First-principles data

Calculations on the (001) surface of CsAlSe2 [C2/c] (11.1 Å film) with HSE yield an E_vac − E_VBM of 5.74 eV.

With r²SCAN, we obtain for ScAuCuGa [F-43m, no. 216] a length of lattice vector a of 6.367 Å, a ρ_calc of 9.654 g/cm3, an average nearest-neighbor distance ⟨d_NN⟩ of 2.757 Å and a closest atom–atom distance of 2.757 Å.

Calculations on Zr2Ni2P3 [P-1, no. 2] with r²SCAN yield a length of lattice vector a of 3.661 Å, a unit-cell edge length b of 6.973 Å and a unit cell dimension c of 8.798 Å.

Calculations on Pb substituting for Zr (14-fold site) in Zr3AlN [Cmcm] (16.7% Pb) with HSE yield a density of states within about 0.4 eV of the Fermi energy of 0.415 states/eV per atom.

Calculations on HfNbAu [P4/nmm, no. 129] with GGA-PBEsol yield an elastic stiffness constant C33 of 256.6 GPa, an elastic stiffness constant C44 of 59.16 GPa, a Poisson's ratio (Hill) of 0.337, an aggregate compressional wave velocity V_P of 4.186 km/s, a transverse sound velocity v_t of the polycrystalline aggregate of 2.074 km/s and a Debye characteristic temperature from elastic data of 263.0 K.

With r2SCAN+rVV10, we obtain for NiSe5SF2 [P1, no. 1] (remark: doubtful: it includes the strain energy of another functional's geometry) a ΔE_f of -0.56 eV per atom.

Calculations on a neutral Ta vacancy in Ta2WGe3Si3 [C2] (27-atom cell, from the pure elements) with optB88-vdW (remark: doubtful: it includes the strain energy of another functional's geometry) yield a defect formation enthalpy ΔH_f of 1.80 eV.

With PET-OMat-S (machine-learned potential), we obtain for Ga3Al2N2Sb2P [Cm] a compression modulus of 80 GPa.

Calculations on the (110) surface of BaSr4Ca8 [C2/m, no. 12] (10.3 Å film) with HSE (remark: doubtful: it includes the strain energy of another functional's geometry) yield a surface formation energy of 0.47 J/m^2.

With GGA-PBEsol, we obtain for NbIr3Al2 [P4/mmm] a density of states within about 0.4 eV of the Fermi energy of 0.330 states/eV per atom.

Calculations on Sn2BiSbSe5 [Cm, no. 8] with r²SCAN yield a mean atomic volume of 29.3 A^3/atom.

With HSE, we obtain for a substitutional vanadium impurity at the Mo site in Na3MoCl6 [P-31c, no. 163] (1 in 4) a calculated energy of the lowest unoccupied state relative to the highest occupied state of 2.009 eV, a net spin magnetic moment per cell of 11 μ_B and a maximum local spin moment of 2.553 μ_B.